Computed values

Ge dangling bond bonded to two Si atoms and one Ge atom near the interface between SiO2 and fully relaxed Si0.75Ge0.25(001), 0.9 Å into the Si0.75Ge0.25 from interface 1, total charge +1, reaction: Ge-H + H on an anion → bare Ge + H2 by HSE06 hybrid DFT (remark: one path at one site in one model; this method missed its lab check) → E_saddle w.r.t. isolated dangling bond (q = 0) + H2(g) + hole at the Si0.75Ge0.25 VB edge 0.61 eV, relative energy of the final state (zero = isolated neutral dangling bond + H2 gas + hole at E_V of Si0.75Ge0.25) 0.18 eV
a Si dangling bond (backed by one Ge, one O and one Si) near the interface of HfO2/SiO2 on Si0.75Ge0.25(001) strained to Si, 0.6 Å into the Si0.75Ge0.25 from interface 1, the upper (001) face of Si0.75Ge0.25 against SiO2, total charge +1, reaction: Si-H + H on an anion → bare Si + H2 by HSE06 hybrid DFT (remark: one path at one site in one model; this method missed its lab check) → E_saddle w.r.t. isolated dangling bond (q = 0) + H2(g) + hole at the Si0.75Ge0.25 VB edge 0.06 eV, relative energy of the final state (zero = isolated neutral dangling bond + H2 gas + hole at E_V of Si0.75Ge0.25) -0.18 eV